At the r2SCAN level, an O atom (bonded to 3 In and 1 Zn; 3.10 Å from the defect) at interstitial H (charge -1; as a hydroxyl; nearest metals Ga at 2.7 Å, In at 2.8 Å, In at 2.8 Å, Zn at 2.9 Å and In at 2.9 Å) in amorphous InGaZnO4 (remark: not checked against measurements; a learned potential made the glass; it may ionize in a larger cell; metals trap two of the electrons, and in HSE06 such forms are almost never as stable as charge +1; without the cell's charged background, about 0.2 eV higher per unit of positive charge; with the core hole its sign may differ) shows an initial-state O 1s binding-energy shift (relative to its element's mean in the defect-free film) of 0.04 eV and an initial-state O 1s binding-energy shift (relative to the same atom without the defect) of 0.12 eV.